DFT results

[r²SCAN+rVV10] monoclinic NaKCsI3 (P21/m): calculated bandgap = 4.13 eV
[r2SCAN] hexagonal V2SiC (P63/mmc): number of 3d electrons per vanadium atom in filled states = 4.0, centre of gravity of the occupied V 3d states with respect to the Fermi energy = -2.95 eV, number of 3p electrons per silicon atom in filled states = 2.8, centre of gravity of the occupied Si 3p states with respect to the Fermi energy = -4.11 eV, number of 2p electrons per carbon atom in filled states = 3.3, centre of gravity of the occupied C 2p states with respect to the Fermi energy = -4.74 eV
[r²SCAN+rVV10] monoclinic Sb3Te2Se2 (C2/m): average volume per atom = 30.5 Å3/atom
[HSE06] monoclinic Co3NiTl2F12 (C2/m): calculated Eg^dir = 2.38 eV, calculated E_gap with SO coupling = 1.64 eV
[r²SCAN with spin–orbit coupling] ScV2Pt9 (P4/mmm): MAE/V = 0.96 MJ/m³, MCA energy = 0.55 meV per magnetic atom, spin magnetization = 0.16 T
[r2SCAN] hexagonal AuCuTa (P-6m2): average volume per atom = 15.3 Å3/atom
[r2SCAN] orthorhombic GaCu4Y (Cmmm): calculated bandgap = 0.00 eV
[r²SCAN+U shifted to the HSE06 gap] monoclinic CrCaKO4 (P21/m): calculated excess of the optical onset over the energy gap = 0.25 eV, optical absorption edge at 10 μm⁻¹ (direct transitions only) = 5.06 eV, absorption coefficient at 589 nm from direct transitions = 0.00 per μm, limiting efficiency of a 0.5-micrometre-thick solar cell based on the direct absorption spectrum = 7.4 %
[r²SCAN+rVV10] orthorhombic PaIn2SrCl8 (Pmmm): magnetic moment per atom = 0.00 μB/atom
[r²SCAN+U] UV2O6 (P-31m): first-neighbor distance r(V–O) = 1.99 Å, first-neighbor distance r(U–O) = 2.13 Å
[r²SCAN+rVV10] trigonal InGdI (P-3m1): minimum In–In interatomic distance = 2.77 Å, first-neighbor distance r(Gd–In) = 3.10 Å, first-neighbor distance r(Gd–I) = 3.21 Å
[r²SCAN+rVV10] monoclinic GaCd2AgSe2S2 (Cm): shear modulus = 15.2 GPa, modulus of elasticity = 41.5 GPa, Poisson's ratio = 0.37, mass density = 5.26 g/cc, hydrostatic bulk modulus = 51.9 GPa, Ranganathan–Ostoja-Starzewski anisotropy index = 0.56